Computed values

Formula	Theory	Remark	Activation enthalpy at 298 K (one step, from separated reactants) [kJ/mol]	Activation entropy at 298 K and 1 bar (one step, from separated reactants) [J/(mol K)]
the gas-phase reaction Ta(NtBu)(NMe2)3 + H2O → Ta(NtBu)(NMe2)2(OH) + HNMe2	PBE0-D3(BJ)	not checked against measurements; the reactants first form a complex; the barrier from the reactants' complex may be much higher	-11.8	-155